Calculated properties

Within hybrid DFT (HSE06), ZnInNO (Pca21) is found to have a reflectance R at λ = 589 nm of 16.48 %, a 589 nm refractive index of 2.270, an optical constant k at λ = 589 nm of 0.423, a 193 nm refractive index of 2.120 and an optical constant k at λ = 193 nm of 1.056. Within HSE06+BSE, NaAg3Al2B2S8 (C2) is found to have a reflectance R at λ = 589 nm of 20.02 % and a 589 nm refractive index of 2.620.